{"compound": "Sn6Ge5Si5", "space_group": "P3m1", "system": "+2% biaxial strain in the (0001) plane", "method": "DFT (r2SCAN)", "out-of-plane strain ε⊥ for the (0001) orientation [%]": -0.663}